First-principles data

amorphous In-Ga-Zn oxide (In:Ga:Zn = 2:2:1), In atom (bonded to 6 O; 3.37 Å from the defect) at interstitial H (charge -1; as a hydroxyl; nearest metals Ga at 2.7 Å, In at 2.7 Å, In at 2.8 Å, In at 2.9 Å and In at 3.1 Å) by r2SCAN (remark: such values missed their lab check, which had only other elements; a learned potential made the glass; metals trap two of the electrons, and in HSE06 such forms are almost never as stable as charge +1) => quadrupole coupling C_Q of ¹¹⁵In 240 MHz, field-gradient asymmetry η 0.42
a-In–Ga–Zn–O with cation ratio In:Ga:Zn = 4:2:3, In atom (bonded to 6 O; 2.72 Å from the defect) at an O vacancy holding one H (charge -1; as H on metal; the missing O was bonded to 1 In, 1 Ga and 2 Zn; nearest metals In at 1.4 Å, In at 2.1 Å, In at 2.1 Å, Zn at 3.0 Å and Ga at 3.4 Å) by r2SCAN (remark: such values missed their lab check, which had only other elements; a learned potential made the glass; metals trap two of the electrons, and in HSE06 such forms are almost never as stable as charge +1; the sign means little, as η is near 1) => quadrupole coupling C_Q of ¹¹⁵In -141 MHz, field-gradient asymmetry η 0.93
underdense amorphous InGaZnO$_4$ of density 4.75 g/cm³, In atom (neighbours O at 2.11, 2.14, 2.32, 2.43 and 2.56 Å; H at 1.79 Å; nearest metal Ga at 3.01 Å; 1.79 Å from the defect) at interstitial H (charge -1; as H on metal; nearest metals In at 1.8 Å, Ga at 2.8 Å, In at 3.1 Å, In at 3.1 Å and Zn at 3.2 Å) by LAK on r2SCAN geometries (remark: such values missed their lab check, which had only other elements; a learned potential made the glass; usually not the lowest form at this charge) => quadrupole coupling C_Q of ¹¹⁵In 417 MHz, field-gradient asymmetry η 0.80
a-In–Ga–Zn–O with cation ratio In:Ga:Zn = 3:2:1, In atom (bonded to 6 O; 3.49 Å from the defect) at an O vacancy (charge +2; the missing O was bonded to 2 In and 2 Ga; nearest metals In at 2.2 Å, Ga at 2.2 Å, Ga at 2.3 Å, In at 2.4 Å and In at 3.0 Å) by r2SCAN (remark: such values missed their lab check, which had only other elements; a learned potential made the glass; includes a lasting rearrangement of the glass) => quadrupole coupling C_Q of ¹¹⁵In -180 MHz, field-gradient asymmetry η 0.21
a-In–Ga–Zn–O with cation ratio In:Ga:Zn = 10:1:1, In atom (bonded to 6 O; 2.65 Å from the defect) at interstitial H (charge -1; as a hydroxyl; nearest metals In at 2.4 Å, In at 2.5 Å, In at 2.6 Å, In at 2.9 Å and In at 3.1 Å) by LAK on r2SCAN geometries (remark: such values missed their lab check, which had only other elements; a learned potential made the glass; it may ionize in a larger cell; metals trap two of the electrons, and in HSE06 such forms are almost never as stable as charge +1) => quadrupole coupling C_Q of ¹¹⁵In 176 MHz
indium zinc oxide (amorphous, 1 In per 1 Zn), In atom (with a share of the trapped electrons; neighbours O at 2.07, 2.22, 2.23 and 2.27 Å; nearest metal Zn at 2.80 Å; 3.29 Å from the defect) at interstitial H (charge -1; as a hydroxyl; nearest metals In at 2.6 Å, In at 2.7 Å, In at 2.7 Å, Zn at 2.9 Å and Zn at 3.1 Å) by LAK on r2SCAN geometries (remark: such values missed their lab check, which had only other elements; a learned potential made the glass; metals trap two of the electrons, and in HSE06 such forms are almost never as stable as charge +1; includes a lasting rearrangement of the glass) => quadrupole coupling C_Q of ¹¹⁵In -133 MHz, field-gradient asymmetry η 0.34
a-In–Ga–Zn–O with cation ratio In:Ga:Zn = 1:1:2, In atom (bonded to 4 O and 1 H; to 5 O without the defect; 1.90 Å from the defect) at an O vacancy holding two H (charge +2; as one H on metal and a hydroxyl; the missing O was bonded to 1 In and 3 Zn; nearest metals Zn at 2.0 Å, Zn at 2.0 Å, In at 2.1 Å, Zn at 2.4 Å and Zn at 3.6 Å) by r2SCAN (remark: such values missed their lab check, which had only other elements; a learned potential made the glass) => quadrupole coupling C_Q of ¹¹⁵In 192 MHz, field-gradient asymmetry η 0.64
a-In–Ga–Zn–O with cation ratio In:Ga:Zn = 2:1:1, In atom (bonded to 5 O at 2.07 to 2.31 Å), melt-quench model no. 4, without defects by HSE06 on r2SCAN geometries (remark: such values missed their lab check, which had only other elements; a learned potential made the glass) => quadrupole coupling C_Q of ¹¹⁵In -247 MHz